First-principles data

Li$_{4}$P$_{4}$SiSn (Amm2, no. 38) by SevenNet-l3i5 (machine-learned potential) (remark: doubtful: it relaxed to a cell whose proportions differ from the given one's by over 8%; without LO-TO splitting) -> top zone-centre optical mode 529 cm-1
LiPdGa2 (Fm-3m) by PBEsol -> heat of formation -0.55 eV per atom
Al$_{3}$N$_{6}$Sc$_{2}$Y (Cm, no. 8) by MACE-MPA-0 (machine-learned potential) -> bulk elastic modulus 156 GPa
CGePbSi (P3m1, no. 156), under biaxial strain of -3.6% in the (0001) plane, other dimensions fixed by PET-OMAD-S (machine-learned potential) -> energy difference ΔE with respect to the unstrained lattice 34.11 meV/atom, half-trace of the in-plane stress tensor (compression negative) -8.378 GPa
C$_{2}$SiTi (R3m, no. 160), +0.8% strain applied along the [0001] axis by PBEsol (remark: doubtful) -> hole eff. mass (directional harmonic avg.) 1.370 mₑ
AlCu (Pm$\bar{3}$m, no. 221), fixed NiAl cell by PET-MAD-S 1.6 (machine-learned potential) (remark: without LO-TO splitting) -> top zone-centre optical mode 316 cm-1
wurtzite cadmium telluride, relaxed from Cmc2_1 by PBE -> ρ 5.552 g/cc, mean NN distance 2.855 Å, lattice parameter a 4.658 Å, length of lattice vector c 7.639 Å, shortest distance between cadmium and a neighbouring atom 2.855 Å [experimental value: density 5.9 g/cm³ (wurtzite, 300 K), a = 4.57, c = 7.47 Å (wurtzite, 298 K)]
FeInMn$_{4}$O$_{7}$ (P6$_{3}$/mmc, no. 194) by PBE+U -> net magnetization 0.00 μB/atom
Ga$_{5}$N$_{6}$Y (P3m1, no. 156) by PBE -> hole eff. mass (directional harmonic avg.) 0.618 mₑ
A15 Nb3Ge (Pm-3n) by PBE -> mean density of states in a window of roughly ±0.2 eV centred on E$_{F}$ 1.423 states/eV per atom
silicon dioxide (SiO$_{2}$) (Pccn, no. 56), biaxial ε$_{∥}$ = +1.6%, (100) plane by PBEsol -> energy difference ΔE with respect to the unstrained lattice 4.209 meV/atom, half-trace of the in-plane stress tensor (compression negative) 3.129 GPa
Cd$_{2}$CuO$_{6}$Tl$_{2}$ (I4/mmm, no. 139) by r²SCAN -> cell volume per atom 13.4 A^3/atom
CdSe5 (Pmn21) by PET-OMat-S (machine-learned potential) (remark: doubtful: it includes the strain energy of another functional's geometry) -> heat of formation -0.01 eV per atom
Pt$_{3}$Sb$_{2}$Se$_{2}$ (I2$_{1}$3, no. 199) by RPBE (remark: doubtful: it includes the strain energy of another functional's geometry) -> heat of formation -0.26 eV per atom
L12 Pt$_{3}$Y by PBEsol -> elastic tensor component C$_{44}$ 106.7 GPa, Poisson's ratio (Voigt–Reuss–Hill average) 0.309, longitudinal wave speed c$_{L}$ in a polycrystal 4.326 km/s, aggregate shear-wave velocity V$_{S}$ 2.276 km/s, elastic Debye temperature θ$_{D}$ 296.1 K
MoSSe, freestanding sheet, -1% equibiaxial in-plane strain by GFN1-xTB (tight binding) -> energy difference ΔE with respect to the unstrained lattice 2.008 meV/atom, mean in-plane stress (σ$_{xx}$ + σ$_{yy}$)/2 (negative in compression) -1.036 N/m
N$_{6}$TiV$_{2}$W$_{3}$ (Imm2, no. 44), +1.5% strain applied along the [001] axis by PBE -> cell volume per atom 9.8 A^3/atom
N$_{2}$NbTa (P$\bar{6}$m2, no. 187) by PBE (remark: doubtful) -> mean density of states in a window of roughly ±0.2 eV centred on E$_{F}$ 0.064 states/eV per atom
N$_{5}$Sc$_{3}$Y$_{2}$ (R$\bar{3}$m, no. 166) by PET-OMAD-S (machine-learned potential) -> Voigt–Reuss–Hill shear modulus 139.8 GPa, isotropic Young's modulus in the Voigt–Reuss–Hill (VRH) scheme 334.2 GPa, elastic tensor component C$_{11}$ 364.8 GPa, elastic tensor component C$_{12}$ 94.48 GPa, elastic tensor component C$_{13}$ 87.71 GPa, elastic tensor component C$_{33}$ 374.1 GPa
AgCdCu (Imma, no. 74), +1.5% strain applied along the [001] axis by PET-OMat-S (machine-learned potential) -> cell volume per atom 17.5 A^3/atom
CoIr$_{2}$Ni$_{5}$Si$_{8}$ (Pm, no. 6) by GFN1-xTB (tight binding) (remark: doubtful: it relaxed to a cell whose proportions differ from the given one's by over 8%) -> cell volume per atom 14.0 A^3/atom
HfCu3O4 (P2/m), at 1.5 GPa by r²SCAN -> cell volume per atom 12.3 A^3/atom
Hf$_{3}$N$_{2}$Ti (Amm2, no. 38) by PBEsol -> mean density of states in a window of roughly ±0.2 eV centred on E$_{F}$ 0.439 states/eV per atom
Ca2CrP2O9 (P21/m) by PBE+U -> heat of formation -2.95 eV per atom